Crystal & Space group & Case & Method & Remark & Ratio of ideal shear strength to shear modulus \\
\hline
gallium(III) oxide & C2/m & β-Ga₂O₃ prototype, setting b < c < a, β = 104°, shear in the (100)[010] slip system, other σ$_{ij}$ = 0 & DFT (r2SCAN) & this method missed its lab check; the functionals may not fail in the same way; in r2SCAN an instability sets in before the peak & 0.140 \\
silicon nitride & P6$_3$/m & β-Si$_3$N$_4$-type phase, (01$\bar{1}$0)[2$\bar{1}$$\bar{1}$0] slip system, shear with all other strains free to relax & DFT (r2SCAN) & this method missed its lab check & 0.178 \\